First-principles data

compound  system  theory  remark  result
Σ77 (8-23)[11-2] symmetric tilt grain boundary in CsCl-type IrAl  -  PBEsol + SOC + Landauer transport  the same calculation in r2SCAN missed its lab check on pure metals' clean boundaries; may not be converged  Sharvin-corrected specific resistance 6.43 fΩ m²; mean probability of electron backscattering at the interface 66.7 %; ballistic Landauer conductance per unit area 0.1037 ×10¹⁵ S/m²
[12̄10]-tilt symmetric grain boundary on (202̄1) in hcp-Re  -  PBEsol + Landauer transport  the same calculation in r2SCAN missed its lab check  Sharvin-corrected specific resistance 0.882 fΩ m²; mean probability of electron backscattering at the interface 51.0 %; ballistic Landauer conductance per unit area 0.5780 ×10¹⁵ S/m²
Σ67 (337)[1-10] symmetric tilt grain boundary in rock-salt TiN  -  r2SCAN + Landauer transport  this method missed its lab check on pure metals' clean boundaries  Sharvin-corrected specific resistance 1.68 fΩ m²; mean probability of electron backscattering at the interface 68.0 %; ballistic Landauer conductance per unit area 0.4051 ×10¹⁵ S/m²
antiphase boundary on (0 1 1) with displacement vector 1/2[1 0 0] in fluorite AuAl2  -  r2SCAN + Landauer transport  this method missed its lab check on pure metals' clean boundaries  Sharvin-corrected specific resistance 0.630 fΩ m²; mean probability of electron backscattering at the interface 31.1 %; ballistic Landauer conductance per unit area 0.4934 ×10¹⁵ S/m²
Σ7 (111) twist grain boundary in fluorite NiSi2  -  LAK + Landauer transport  the same calculation in r2SCAN missed its lab check on pure metals' clean boundaries  Sharvin-corrected specific resistance 4.10 fΩ m²; mean probability of electron backscattering at the interface 69.3 %; ballistic Landauer conductance per unit area 0.1691 ×10¹⁵ S/m²
the bcc Mo(110) / Ti-terminated C49 TiSi2(010) junction  listed from the bottom up, matched at 9:5 surface cells, strained by up to 1.5%, close-packed rows parallel  PBEsol + Landauer transport  the same calculation in r2SCAN missed its lab check on sharp joins of pure metals; an idealized interface; may not be converged  Sharvin-corrected specific resistance 7.28 fΩ m²; average electron reflection coefficient, incident from the bottom Mo 91.6 %; R̄ for electrons incident from the upper TiSi₂ 55.9 %; ballistic Landauer conductance per unit area 0.1013 ×10¹⁵ S/m²
the fcc Rh(111) / 4 atomic planes of W2N (fcc metal with ordered N in half of its octahedral holes)(001) / fcc Rh(111) junction  listed from the bottom up, matched at 15:5:15 surface cells, strained by up to 2%, each crystal's close-packed rows turned from the last one's by 4° then 4°, the two leads aligned  PBEsol + Landauer transport  the same calculation in r2SCAN missed its lab check on sharp joins of pure metals; an idealized interface; a layer is distorted or partly rebuilt; a lower structure may exist  Sharvin-corrected specific resistance 2.49 fΩ m²; mean probability of electron backscattering at the interface 84.7 %; ballistic Landauer conductance per unit area 0.3403 ×10¹⁵ S/m²
bcc Mo(110) / 28.3 O atoms per nm² / bcc W(110) junction  listed from the bottom up, strained by up to 0.3%, close-packed rows parallel  r2SCAN + Landauer transport  this method missed its lab check on sharp joins of pure metals; an idealized interface  Sharvin-corrected specific resistance 35.6 fΩ m²; average electron reflection coefficient, incident from the bottom Mo 97.6 %; average electron reflection coefficient, incident from the top W 96.6 %; ballistic Landauer conductance per unit area 0.02725 ×10¹⁵ S/m²
fcc Ir(111)/N (6.9 atoms/nm²)/fcc Ir(111) interface  listed from the bottom up, close-packed rows parallel, the two leads aligned  LAK + Landauer transport  the same calculation in r2SCAN missed its lab check on sharp joins of pure metals; an idealized interface  Sharvin-corrected specific resistance 0.681 fΩ m²; mean probability of electron backscattering at the interface 55.9 %; ballistic Landauer conductance per unit area 0.8207 ×10¹⁵ S/m²
asymmetric 48.9° grain boundary (1 -4 0)/(-10 -2 7) (Σ51) in CsCl-type NiAl  -  r2SCAN + Landauer transport  this method missed its lab check on pure metals' clean boundaries; a form of nearly equal energy has another resistance  Sharvin-corrected specific resistance 0.800 fΩ m²; mean electron reflection probability for incidence from the (1 4̄ 0) grain 43.5 %; mean electron reflection probability for incidence from the (1̄0 2̄ 7) grain 46.0 %; ballistic Landauer conductance per unit area 0.5596 ×10¹⁵ S/m²
MnP-type PtSi(010) with 7.5 Cl/nm² at its interface with another MnP-type PtSi(010)  listed from the bottom up, close-packed rows parallel  PBEsol + Landauer transport  the same calculation in r2SCAN missed its lab check on sharp joins of pure metals; an idealized interface; a lower structure may exist  Sharvin-corrected specific resistance 11.2 fΩ m²; mean probability of electron backscattering at the interface 82.9 %; ballistic Landauer conductance per unit area 0.07411 ×10¹⁵ S/m²
asymmetric 64° GB in hcp Ru with (8 9̄ 1 12) of one grain parallel to (3 2 5̄ 1̄8) of the other  -  LAK + Landauer transport  the same calculation in r2SCAN missed its lab check; a form of nearly equal energy has another resistance  Sharvin-corrected specific resistance 0.699 fΩ m²; mean electron reflection probability for incidence from the (8 9̄ 1 12) grain 53.8 %; mean electron reflection probability for incidence from the (3 2 5̄ 1̄8) grain 55.7 %; ballistic Landauer conductance per unit area 0.7837 ×10¹⁵ S/m²
hcp Ru(0001) / 7.2 N atoms per nm² / CsCl-type RuAl(110) junction  listed from the bottom up, matched at 15:8 surface cells, strained by up to 2%, close-packed rows parallel  PBEsol + Landauer transport  the same calculation in r2SCAN missed its lab check on sharp joins of pure metals; an idealized interface; a lower structure may exist  Sharvin-corrected specific resistance 1.58 fΩ m²; average electron reflection coefficient, incident from the bottom Ru 73.1 %; R̄ for electrons incident from the upper RuAl 67.3 %; ballistic Landauer conductance per unit area 0.4455 ×10¹⁵ S/m²
asymmetric 105° (3 1̄ 4̄)/(1̄ 5̄ 4) GB in C54-phase TiSi₂  with a the shortest axis and c the longest  r2SCAN + Landauer transport  this method missed its lab check on pure metals' clean boundaries  Sharvin-corrected specific resistance 2.43 fΩ m²; mean electron reflection probability for incidence from the (3 1̄ 4̄) grain 60.6 %; mean electron reflection probability for incidence from the (1̄ 5̄ 4) grain 60.0 %; ballistic Landauer conductance per unit area 0.2485 ×10¹⁵ S/m²
fcc Ir(111)/TiN(001)/fcc Ir(111) junction with 2 atomic layers of rock-salt TiN  listed from the bottom up, matched at 16:11:16 surface cells, strained by up to 2.4%, each crystal's close-packed rows turned from the last one's by 4° then 4°, the two leads twinned  LAK + Landauer transport  the same calculation in r2SCAN missed its lab check on sharp joins of pure metals; an idealized interface  Sharvin-corrected specific resistance 2.63 fΩ m²; mean probability of electron backscattering at the interface 83.1 %; ballistic Landauer conductance per unit area 0.3162 ×10¹⁵ S/m²
fcc copper(111) electrodes sandwiching roughly 10 Å of melt-quenched Ti₃SiN₄  the lowest in energy of 3 small samples, listed from the bottom up, close-packed rows parallel, the two leads aligned  LAK + Landauer transport  the same calculation in r2SCAN missed its lab check on sharp joins of pure metals; a learned potential made the glass  Sharvin-corrected specific resistance 5.40 fΩ m²; mean probability of electron backscattering at the interface 85.8 %; ballistic Landauer conductance per unit area 0.1588 ×10¹⁵ S/m²